Computed values

r2SCAN on r2SCAN+rVV10 geometries gives a slab model of the orthorhombic Pbcn HfO<sub>2</sub> (111) surface (free-standing, 2 cation layers) (orientation given in the axes of a 4.9 × 5.7 × 5.2 Å cell, both faces clean) (remark: not checked against measurements; it may have no barrier to the lower form; only metastable) a surface formation energy (mean of both faces) of 1.46 J m-2, an energy with respect to the bulk monoclinic (P21/c) phase of 1190.6 meV per cation and an absolute value of the vacuum-level discontinuity across the film of 0.00 eV.
HSE06 on r2SCAN geometries predicts that a Ga atom (bonded to 4 O; 3.15 Å from the defect) at an O vacancy (charge 0; the missing O was bonded to 3 In; nearest metals In at 1.4 Å, In at 2.1 Å, In at 2.2 Å, Ga at 3.1 Å and Zn at 3.3 Å) in amorphous oxide with a metal composition of In:Ga:Zn = 2:3:1 (remark: such values missed their lab check; a learned potential made the glass) has a ⁷¹Ga C_Q of -15.3 MHz.
ωB97X-D3(BJ) predicts that an intermediate along the protonolysis pathway RuCl2(CO)3(g) + N2H4(g) → Ru(NH2NH)Cl(CO)3(g) + HCl(g) (singlet electronic state, H still bonded to N and Ru newly bonded to N, no other reacting bonds present) has an interatomic distance R(Ru-Cl) for the bond cleaved during the reaction of 3.89 angstrom, a Mayer bond index of the Ru-Cl bond that the reaction cleaves of 0.00, an interatomic distance R(H-N) for the bond cleaved during the reaction of 1.05 angstrom, a Mayer bond index of the H-N bond that the reaction cleaves of 0.83, a r(Ru–N) for the bond made in the reaction of 2.07 angstrom and a Mayer bond order for the ruthenium–nitrogen bond established in the course of the reaction of 1.10.
optB88-vdW//rev-vdW-DF2 predicts that P(CH<sub>3</sub>)<sub>3</sub>* → P(CH<sub>3</sub>)<sub>2</sub>* + CH<sub>3</sub>* on the Al/Cu-terminated θ-CuAl<sub>2</sub>(101) surface (remark: not checked against measurements) has a ΔE of reaction with adsorbates at infinite separation of -0.10 eV.
optB86b-vdW on r2SCAN geometries predicts that Rh on N's site in Ta2N (P-31m) (the lowest of the inequivalent sites) (remark: not checked against measurements) has a defect formation energy of dissolved Rh, chemical potentials set by bulk Rh and N<sub>2</sub> of 6.94 eV.
optB88-vdW//rev-vdW-DF2 predicts that the reaction CHCCHCCHO* → CHCCHCCO* + H* on Rh(100) (remark: not checked against measurements) has a ΔE of reaction with adsorbates at infinite separation of 0.02 eV.
RPBE on r2SCAN geometries predicts that antimony diffusing by the vacancy mechanism in titanium carbide (Fm-3m, no. 225) (C-site substitutional–vacancy pair, vacancy also on the C site) (remark: not checked against measurements) has a solute–vacancy binding energy (positive = attractive) of 0.17 eV.
r2SCAN+rVV10 gives the reaction Si-O + H2S → Si-SH + H-O of one molecule with one Si-O bond in fluorine-doped silicate glass (SiOF) with 7 at% F (Si<sub>36</sub>F<sub>8</sub>O<sub>68</sub> supercell) (one bond selected for low E<sub>product</sub>, r = 1.63 Å, θ(Si–O–Si) = 128°, nearest neighbors of attacked Si: 4 O, of leaving O: 2 Si) (remark: barely checked against measurements; the glass is a bond-switching model; probably about 0.2 eV too low, to judge by coupled cluster on molecules) a TS energy (relative to the isolated molecule and bare glass) of 2.80 eV and an E<sub>act</sub> with respect to the molecule's most favorable state next to the bond of 2.79 eV.